Computed values

1. near-interface H-decorated C_Si defect in the polar-face SiO2/4H-SiC stack, 3.2 Å inside 4H-SiC from interface 1, SiO2/4H-SiC on the (0001) Si face: r²SCAN (remark: one site in one model; shallow levels aren't counted; the passivant doesn't stay bonded at the defect) q(E_F = E_VBM), 4H-SiC 1 e, stable charge state at the CBM of 4H-SiC -1 e